First-principles data

Calculations on InGaB2P4 [Amm2, #38] with PET-MAD-S 1.6 (machine-learned potential) yield a minimum optical phonon frequency ω_min at the Γ point (imaginary modes negative) of 76.25 cm-1.

With SevenNet-0 (machine-learned potential), we obtain for CaLa2Li3 [P4/mmm, #123] a minimum optical phonon frequency ω_min at the Γ point (imaginary modes negative) of 52.10 cm-1.

With HSE06+D3(BJ), we obtain for NaTaOCl4 [C2, #5] an electron effective mass of 1.08 m_e.

With PET-OMat-S (machine-learned potential), we obtain for HfZr2MoN4 [P3m1, #156] (remark: without LO-TO splitting) an ω_max(Γ) of 612 cm-1.